crystal	system	theory	remark	nuclear quadrupole coupling constant C_Q of ¹⁷O [MHz]
underdense amorphous InGaZnO₄ of density 5.53 g/cm³	O atom (bonded to 1 In, 1 Ga and 2 Zn; 2.55 Å from the defect) at interstitial H (charge -1; as H on metal; nearest metals Zn at 1.7 Å, Zn at 1.9 Å, Zn at 2.1 Å, Ga at 2.7 Å and Zn at 2.7 Å)	HSE06 on r2SCAN geometries	such values missed their lab check; a learned potential made the glass; usually not the lowest form at this charge	-4.17